Calculated properties

Compound & Symmetry & Method & Calculated least direct gap [eV] \\
\hline
monoclinic Ag2 Br1 Cl2 Cs1 & P2$_1$/m & r²SCAN+rVV10 & 2.42 \\